First-principles data

Q: What does DD-r²SCAN give for the Tc interstitial (Tcᵢ) in silicon (total magnetic moment 0 μB for q = +1 and 1 μB for q = 0) (remark: such values missed their lab check)?
A: The luminescence band width at 0 K for capture of an electron by the defect with charge +1 is 0.05 eV and the emission linewidth at 0 K for hole capture by the 0 charge state is 0.05 eV.

Q: What does DFT-r2SCAN give for a F–H defect pair (F(O)–Hᵢ) in m-hafnium oxide (3-coordinate O site, mean O–Hf bond length 2.08 Å, spin-only moments 1 μB (charge -1) and 0 μB (charge -2), charge -2 in a higher-lying local minimum) (remark: one charge is never the lowest (negative U); one charge would lose its carrier to a band; the host also self-traps holes; such values missed their lab check)?
A: The emission linewidth at 0 K for hole capture by the -2 charge state is 0.46 eV.